Computed values

compound & symmetry & theory & remark & total magnetic moment per atom [μB/atom] \\
\hline
Ti3BeN & Cmcm & r²SCAN & - & 0.0 \\
cesium hexachloroselenate(IV) & Fm$\bar{3}$m, #225 & PBE & - & 0.0 \\
CeOBr & P6$_3$/mmc, #194 & r2SCAN+rVV10 & - & 0.0 \\
germanium(IV) sulfide & P$\bar{3}$m1, #164 & PBE & - & 0.0 \\
Mn$_3$ScO$_5$H & C2/m, #12 & r2SCAN+rVV10 & - & 0.0 \\
FeSeI & I2$_1$2$_1$2$_1$, #24 & r2SCAN+rVV10 & - & 0.0 \\
GdFe$_2$Si$_2$ & I4/mmm, #139 & r2SCAN+rVV10 & - & 2.4 \\
Na$_3$FeF$_5$ & C2/c, #15 & r2SCAN+U & the magnetic order is undecided & 0.4 \\
ordered CuGa$_{0.5}$Al$_{0.5}$S$_2$ & I$\bar{4}$, #82 & r²SCAN & - & 0.0 \\
nickel orthotitanate & Cmmm, #65 & r²SCAN & - & 0.0 \\
norbergite-type Fe$_3$BO$_6$ & - & HSE06 & - & 0.0 \\
Fe2AsF3 & I-4m2 & r2SCAN+U & - & 0.0 \\
Cs2CrCl4 & Cmce & PBE+U & the magnetic order is undecided & 0.6 \\
MnNbI$_6$ & C2, #5 & r2SCAN+U+rVV10 & - & 0.8 \\
GeWO3 & C2/m & r2SCAN+rVV10 & - & 0.0 \\
Na2RhTiO6 & R3, rhombohedral & r²SCAN & - & 0.0 \\